Compound  System  Method  Remark  Core-level Pt 4f7/2 binding-energy shift (relative to Pt bonded to 8 C in gaseous Pt(MeCp)Me3) [eV]  Initial-state part of the Pt 4f7/2 shift (relative to Pt bonded to 8 C in gaseous Pt(MeCp)Me3) [eV]  Final-state (screening) part of the Pt 4f7/2 shift (relative to Pt bonded to 8 C in gaseous Pt(MeCp)Me3) [eV]
bare β-Si3N4(0001)  Pt atom (in C8H12Pt; bonded to 3 C, and to N of the surface) of reacted Pt(MeCp)Me3 (split into C9H15Pt (on N and Si) and H (on N)), coverage 0.67 per nm²  r²SCAN ΔSCF on r²SCAN+rVV10 geometries  not checked against measurements; the surface is metastable, as it has a lower form; other products may be lower; less sure for a transition metal in a compound  -0.07  1.27  -1.34